According to r2SCAN-D4//ωB97X-D3(BJ), gaseous Me2CO (name: acetone) (remark: this method's mean absolute error is over its lab check's limit) has a vertical IE of 9.43 eV.

At the r²SCAN level, a Zn atom (bonded to 4 O; 3.64 Å from the defect) at interstitial H (charge -1; as H on metal; nearest metals Zn at 1.7 Å, In at 2.0 Å, In at 3.0 Å, Zn at 3.1 Å and In at 3.5 Å) in amorphous 5:1:3 indium-gallium-zinc oxide (remark: such values missed their lab check; a learned potential made the glass; usually not the lowest form at this charge) shows a ⁶⁷Zn quadrupole coupling C_Q (eQV_zz/h) of 27.7 MHz and a quadrupolar asymmetry of 0.60.

At the r2SCAN ΔSCF on r2SCAN+rVV10 geometries level, an O atom (in O2; bonded to O, and to Si of the surface) of reacted O2 (turned into CH3O2 (with CH3 from the slab, on Si)) on SiO₂(101) (α-cristobalite, OSiMe3: 2.4 nm⁻², OH: 2.4 nm⁻²) (adsorbed at a surface density of 0.61 × 10¹⁴ per cm²) (remark: its lab check passed, but had no case like this; one of several forms of this termination; other products may be lower; less sure, as electrons probably drifted into a level that the hole pulls down) shows an EB(O 1s) (adsorbate-free surface E_vac = 0, calibrated to one experimental line) of 537.95 eV, an EB(O 1s) − EB(substrate O 1s) of 0.69 eV and a final-state (screening) contribution to the O 1s binding energy shift from the substrate line of -0.45 eV.

At the B2GP-PLYP-D3(BJ)//ωB97X-D3(BJ) level, the gas-phase dissociative ionization e⁻ + AlCl2(NEt2) → AlCl2 + NEt2⁺ (rearranged) + 2 e⁻ (remark: not checked against measurements) shows a 0 K thermochemical limit for the reaction of 9.05 eV.

According to transition-state theory on rev-vdW-DF2//r2SCAN+rVV10, the reaction BuNH2 → C4H10N* + H* (by C-H scission; BuNH2 = butylamine) on bare Mo(110) (1.12 nm² cell, gas at 10 Pa) (remark: this method missed its lab check on sticking probabilities) has a kB T² d ln k/dT for the reaction from the adsorbed state at 250 °C of 0.46 eV, a log10 k_fwd (k_fwd in s⁻¹, adsorbed reactant) at 250 °C of 8.0, a log10 of the backward rate constant (s⁻¹) at 250 °C of 4.2 and a lg of the reactive collision probability at the surface at 250 °C of 0.0.

At the LAK on r2SCAN geometries level, a Ga atom (bonded to 4 O; to 5 O without the defect; 2.98 Å from the defect) at interstitial H (charge -1; as a hydroxyl; nearest metals Ga at 2.3 Å, Ga at 2.4 Å, Ga at 3.0 Å, Ga at 3.0 Å and Ga at 3.1 Å) in amorphous InGaZnO4 of low density (5.53 g/cm³) (remark: such values missed their lab check; a learned potential made the glass; metals trap two of the electrons, and in HSE06 such forms are almost never as stable as charge +1; includes a lasting rearrangement of the glass) shows a ⁷¹Ga C_Q of -26.7 MHz.

According to PBE0-D3(BJ)/SMD//B3LYP-D4 with 12 explicit outer waters, the aqueous equilibrium HCl ⇌ Cl⁻ + H⁺ (remark: the method's mean absolute error on like measurements is 1.6 log units; a species often fell apart among outer waters) has a pKa (25 °C) of -7.4.

According to r²SCAN, O-site Br in monoclinic hafnium oxide (at the O site with 3 Hf neighbors (average distance 2.08 Å), spin moment 1 μB in the +2 charge state and 0 μB in the +1 charge state) (remark: it has rearranged away from the named sites; one charge is never the lowest (negative U); such energies were too low in their lab check) has a photon energy of vertical emission on electron capture at charge +2, if radiative of 3.38 eV.

At the rev-vdW-DF2 level, adsorbed CH₂CH(CH₂)O on Ir(111) shows a net adsorbate charge (Bader partitioning of the electron density) of -0.53 e, a ΔΦ upon adsorption (1 adsorbate per 1.03 nm²) of -0.44 eV and an ω_max of the adsorbate (harmonic) of 2992 cm-1.

According to r2SCAN+rVV10, an F atom (bonded to Si of the surface; one of 2 alike) of reacted MoF6 (split into F4Mo (on Co and Si) and 2 × F (on Si)) on bare CoSi2(111), ending in a Si-Co-Si trilayer (coverage 0.91 per nm²) (remark: other products may be lower) has a F(adsorbate)-Si(surface) bond distance of 1.60 Å and a height h above the top non-H atom of the adsorbate-free slab of 1.5 Å.

According to r2SCAN+rVV10, the etch step (*C)3SiH + CH3(g) → (*C)3Si• + CH4(g) (CH3• taking H) on 4H-SiC(0001) surface with each topmost Si atom terminated by one H atom (simulation box with 0.98 nm² in-plane area) (remark: on the hexagonally stacked one of this polytype's two terraces) has a vacuum-referenced energy of the slab's highest occupied state after reaction and desorption of any volatile product of -5.37 eV, a lowest unoccupied energy level of the slab relative to vacuum after the reaction step and removal of any gaseous product of -3.63 eV and a change in outward dipole moment per cell after the reaction step and removal of any gaseous product, relative to the surface before the step of 0.00 e Å.

At the PBEsol on r2SCAN geometries level, vacancy-assisted Co migration in niobium (Nb) (Im-3m) (replacing niobium, with a niobium-site vacancy as its partner) (remark: not checked against measurements) shows a migration barrier in all three dimensions of 1.61 eV, a highest saddle-point energy for solute jumps, relative to the most stable solute–vacancy pair of 1.61 eV and a binding energy of the solute–vacancy pair (positive values mean binding) of 0.32 eV.

At the HSE06 (partly with r2SCAN force constants) + T-matrix and Boltzmann transport level, Al-site Na in aluminum nitride (AlN) (charge state -2, free-carrier scattering neglected, defect concentration 1 × 10²⁰ cm⁻³, T = 300 K, RTA) (remark: the same calculation in r2SCAN missed its lab check on dopants that give free carriers; the defect's scattering is probably a little low) shows a phonon frequency at 50% cumulative lattice thermal conductivity of 3.3 THz and a cutoff phonon mean free path for 50% accumulation of κ_lat of 560 nm.

According to r2SCAN with HSE06 band edges, Si-site Y in hafnon (hafnium silicate) (remark: the carriers may be the host's own; a charge may not be stable; less sure for a partly filled d or f shell; the host's gap may be too narrow; the carriers probably lie mostly on the host's atoms; this method missed its lab check) has an ε(3+/2+) − Ev of 0.33 eV and an Ec − ε(3+/2+) of 6.92 eV.

At the ωB97M-V/SMD//B3LYP-D4 level, the aqueous cleavage of the Si-Si bond of SiH3-SiH3 (a cluster model of silicon) by HO2⁻ (keeping its O-O bond) (3 additional explicit water molecules, 1 M etchant, associative mechanism) (remark: this method missed its lab check) shows a gas-phase electronic contribution to the activation free energy at 25 °C of -44.3 kJ/mol, a solvation part of ΔG_act (continuum model, T = 25 °C) of 67.7 kJ/mol, a zero-point energy contribution to the Gibbs free energy of activation at 25 °C of -9.2 kJ/mol, a thermal enthalpy component of the free energy barrier at 25 °C of 1.0 kJ/mol and a -TΔS term in the Gibbs free energy barrier at 25 °C of 43.9 kJ/mol.

At the r²SCAN level, GaAs (F-43m) with C on 1.56% of the As sites (3.4×10²⁰ cm⁻³) (periodic array of neutral dopants, at the undoped r2SCAN lattice, no spin-orbit coupling) (remark: not checked against measurements) shows a rigid-band EV − EF of the undoped host at the same hole density of 0.143 eV and an electronic density of states at EF from the undoped band structure, held rigid with the same number of valence band holes of 3.7e+21 per eV per cm³.

At the r2SCAN+rVV10 level, a 5-atom Co cluster on bare cubic TaN(100), distorted (lowest form found, unreacted with the surface) (remark: this method missed its lab check; the slab's magnetism may be an artefact; a soft, vacancy-free slab, unlike the real crystal) shows a cluster binding energy per atom vs. separated adatoms on the surface (positive = bound) of 0.80 eV, a detachment energy of one atom to an isolated adatom of 1.35 eV, an average binding energy per atom of the supported cluster, free-atom reference (positive = bound) of 3.67 eV and a fragmentation energy into adsorbed clusters of 3 and 2 atoms of 1.17 eV.

According to r²SCAN, an extra Rh atom in amorphous Ta4N5 (relaxed from the largest voids, mean over sites) (remark: not checked against measurements; a learned potential made the glass; the glass settled further at some sites) has an incorporation energy with respect to bulk Rh of 0.27 eV.

According to r2SCAN+rVV10//rev-vdW-DF2, W(CH₃)₄* → W(CH₃)₃* + CH₃* on W(110) (remark: the same calculation in rev-vdW-DF2 missed its lab check) has an Ea from the adsorbed reactant of 0.03 eV.

At the HSE06 level, B at a substitutional site next to an interstitial Cr atom in silicon (Si) (ground-state configuration in each charge state) (remark: a charge isn't stable at this strain) shows a formation energy relative to the unstrained crystal at +2% biaxial strain in the (001) plane, most stable orientation, defect charge +1, Fermi energy at the valence band edge of 229 meV.

According to harmonic transition-state theory on RPBE//rev-vdW-DF2, F atom transfer from adsorbed SiFI₃ to the Si-terminated C54-TiSi₂(111) surface, leaving SiI₃* (remark: the path may rise further; only an estimate, as no saddle converged; further bonds break past the saddle) has a log10 of the reverse rate constant in s⁻¹ at 300 °C, per site at unit coverages of 2.9 and a log10 of the reaction probability per gas-surface collision at 300 °C of -12.3.

According to PBE0-D3(BJ)//ωB97X-D3(BJ), gaseous IrCl(OH) (name: chloro(hydroxo)iridium) (remark: the doublet is spin-contaminated, so the true gap may differ much) has a doublet–quartet electronic energy gap (ED − EQ) of 0.28 eV.

At the HSE06-D3//r2SCAN+rVV10 level, CH₄/anatase-TiO₂(101), clean surface (non-dissociative adsorption, θ = 0.86 nm⁻²) shows an adsorption energy (negative if bound) of -0.27 eV.

At the HISS + transition-state theory with a kT/h prefactor level, an O vacancy near the interface of a-Al₂O₃ on In₂O₃(001) in the bixbyite (Ia-3) structure (0.0 Å into the amorphous Al2O3 from interface 2, total charge 0, reaction: the O vacancy + H2 → 2 H on its cations) (remark: one path at one site in one model; not checked against measurements) shows an order of magnitude, log10(k/s⁻¹), of the forward rate with zero-point vibrational energy correction at 125 °C of 9.4, an order of magnitude, log10(k/s⁻¹), of the forward rate with zero-point vibrational energy correction at 400 °C of 11.1, a zero-point-corrected log10 of the reverse reaction rate in s⁻¹ at 125 °C of 3.4 and a zero-point-corrected log10 of the reverse reaction rate in s⁻¹ at 400 °C of 7.5.